Calculated properties

* MgSiO3 (space group Cm), under 10 GPa pressure: HSE06@PBE calculated VBM–CBM gap 4.14 eV; vs experiment: MgSiO3 (enstatite, Pbca) at ambient pressure: band gap = 8.8 eV (300 K, normal-incidence specular reflectance)